Compound & System & Theory & Net spin on the atom (in its Voronoi cell) [electrons] \\
\hline
baddeleyite-type HfO2 & Si_Hf–Zr_Hf complex, charge +1, spin 1/2, about C1 symmetry, nucleus: Si with 5 O at 1.70 to 1.89 Å, part of the defect, 2.76 Å from the atom with the most spin & r2SCAN on HSE06 geometries & -0.007 \\